We ran DFT-PBEsol on cubic Cs2HfBr6 and found that its computed band gap is 3.17 eV.

We ran DFT-HSE06 on Sr-site Rh in scheelite-type SrMoO4 (I4_1/a, tetragonal) (sublattice concentration 1/4) and found that its computed widest gap near the Fermi level is 2.761 eV, its computed gap between filled and empty levels is 2.761 eV, its net spin moment of the cell is 1 μB and its largest spin moment on one atom is 0.723 μB.

When the (001) surface of CaV2O6 (C2/c) (8.3 Å film) is calculated with HISS, the computed band gap is 5.00 eV.

When a neutral vacancy on the Al sublattice (next to 8 Al and 2 Ru) in YRuAl11 (P-1, triclinic) (26-atom simulation cell) is calculated with HISS, the density of states within about 0.4 eV of the Fermi level is 0.317 states/eV per atom.

When Pd-site Ga in TaPd (P4/nmm, tetragonal) (sublattice concentration 1/16) is calculated with DFT-HSE06 (remark: doubtful: it includes the strain energy of another functional's geometry), the substitution energy is 0.67 eV.

We ran r²SCAN+rVV10 on Si substituting for Co in Mn2CoAl (F-43m) (1 in 8) (remark: doubtful: the moment doesn't fit the electron count, so bands are partly filled on this k-mesh) and found that its net spin moment of the cell is 67.67 μB and its largest spin moment on one atom is 3.830 μB.

When a neutral Y-on-Mg antisite defect (site 1 of 2) in CaMg6Y (P-6m2, hexagonal) (48-atom supercell, elemental reference states) is calculated with DFT (LDA) (remark: doubtful: it includes the strain energy of another functional's geometry), the formation energy is 0.31 eV.

We ran DFT-PBEsol on a neutral Fe-on-Nb antisite defect in Nb2Fe (I4/mmm, tetragonal) (27-atom simulation cell) and found that its mean outward shift of the defect site's first shell of neighbours is -0.038 Å and its largest shift of a host atom is 0.115 Å.

When the (010) surface of NiCu4Al2 (Cm) (8.9 Å film) is calculated with DFT-HSE06, the work function is 4.49 eV.

When NiZnAs (P4/nmm) is calculated with rev-vdW-DF2, the density of states within about 0.4 eV of the Fermi level is 0.448 states/eV per atom.

We ran DFT (LDA) on Pb-site Ge (site 1 of 3) in MgPb3Sn2S6 (P3m1, trigonal) (sublattice concentration 1/9) (remark: doubtful: it includes the strain energy of another functional's geometry) and found that its substitution energy is 0.95 eV.

We ran DFT-PBEsol on the (0001) surface of Cu2Ni3Ge2 (R-3m) (12.3 Å film) and found that its density of states within about 0.2 eV of the Fermi level is 0.444 states/eV per atom.

We ran DFT-HSE06 on Se-site As in CdZnSSe (Pmn2_1, orthorhombic) (sublattice concentration 1/8) (remark: doubtful: it includes the strain energy of another functional's geometry) and found that its substitution energy is 2.78 eV.

When the (110) surface of RhAuCuZn (F-43m, cubic) (10.6 Å thick film) is calculated with DFT-HSE06 (remark: doubtful: it includes the strain energy of another functional's geometry), the surface energy is 1.45 J/m².

When Ge-site Ta in Ni2Ge (P6_3/mmc, hexagonal) (25% Ta substitution) is calculated with DFT-r2SCAN, the lattice constant a is 4.049 Å, the lattice constant c is 5.018 Å, the mean distance from the doped site to its 11 nearest neighbours is 2.574 Å and the change in volume per atom is 3.255 %.

When Sr2Ca2Bi2S (I4/mmm, tetragonal) is calculated with WC, the computed smallest direct gap is 0.589 eV.